Compound & System & Theory & Remark & Aluminum–fluorine bond length [Å] & d_min(Al–O) [Å] & Maximum Al–O bond length [Å] \\
\hline
amorphous Al2O3 surface at a coverage of 7.2 F atoms per nm² & surface Al atom (bonded to F and 3 O; 1.6 Å below the adsorbate-free surface's top heavy atom) beside intact adsorbed AlMe2(OiPr), adsorbed at a surface density of 0.90 × 10¹⁴ per cm² & r2SCAN+rVV10 & one small patch, and a learned potential made the glass; the surface is metastable, as it has a lower form; a bond of the surface opens & 1.65 & 1.76 & 1.85 \\